According to TASK, LiAlTiO4 in Imma has a calculated difference between the minimum direct gap and the fundamental gap with the TASK functional of 0.00 eV.
At the TASK level, Ru2TiSi in Fm-3m shows a calculated difference between the minimum direct gap and the fundamental gap with the TASK functional of 0.42 eV.
At the TASK level, NaTaO3 (sodium metatantalate) in R-3 shows a calculated difference between the minimum direct gap and the fundamental gap with the TASK functional of 0.01 eV.
At the TASK level, NaLiF2 in R-3m shows a calculated difference between the minimum direct gap and the fundamental gap with the TASK functional of 0.00 eV.
At the TASK level, Mg2BeF6 in P-31m shows a calculated difference between the minimum direct gap and the fundamental gap with the TASK functional of 0.00 eV.
According to TASK, CaSn2Cl6 in R-3m has a calculated difference between the minimum direct gap and the fundamental gap with the TASK functional of 0.42 eV.
At the TASK level, NaIn2Cl3 in Cmmm shows a calculated difference between the minimum direct gap and the fundamental gap with the TASK functional of 0.69 eV.
According to TASK, AlOF (aluminum fluoride oxide) in P21/c has a calculated difference between the minimum direct gap and the fundamental gap with the TASK functional of 0.00 eV.
At the TASK level, Ba2BiTaO6 in R-3 shows a calculated difference between the minimum direct gap and the fundamental gap with the TASK functional of 0.03 eV.
According to TASK, Na2MgF4 in I4/mmm has a calculated difference between the minimum direct gap and the fundamental gap with the TASK functional of 0.16 eV.
According to TASK, Li2BeCl4 in Fd-3m has a calculated difference between the minimum direct gap and the fundamental gap with the TASK functional of 0.00 eV.
According to TASK, YTiO2N in Cc has a calculated difference between the minimum direct gap and the fundamental gap with the TASK functional of 0.20 eV.
At the TASK level, BaY2MgO5 in Immm shows a calculated difference between the minimum direct gap and the fundamental gap with the TASK functional of 0.00 eV.
At the TASK level, double perovskite Ba2YSbO6 in Fm-3m shows a calculated difference between the minimum direct gap and the fundamental gap with the TASK functional of 0.04 eV.
According to TASK, Li2Al3TaO8 in R-3m has a calculated difference between the minimum direct gap and the fundamental gap with the TASK functional of 0.00 eV.
According to TASK, In3SnCl5 in Pc has a calculated difference between the minimum direct gap and the fundamental gap with the TASK functional of 0.00 eV.